Simulation summary

1. A15 Nb3Te: DFT-r2SCAN N(E) within ~0.4 eV of E_F 0.485 states/eV per atom, G_Hill 93.55 GPa, Young's modulus E in the Hill approximation 238.3 GPa, elastic constant C11 322.4 GPa, elastic constant C12 102.1 GPa, elastic constant C44 83.88 GPa
2. Pd2AgSe4 (Fd-3m), neutral Ag-on-Pd antisite, 56-atom cell: optB88-vdW N(E) within ~0.4 eV of E_F 0.497 states/eV per atom
3. Mg3RuZn8 (P3m1), neutral Zn vacancy defect (site 1 of 4), supercell of 36 atoms: AM05 N(E) within ~0.4 eV of E_F 0.286 states/eV per atom
4. MnCu4ZnAl2 (P4/mmm): optPBE-vdW N(E) within ~0.4 eV of E_F 0.380 states/eV per atom, spin polarisation near the Fermi level -18.30 %, highest spin moment of any atom 3.056 μB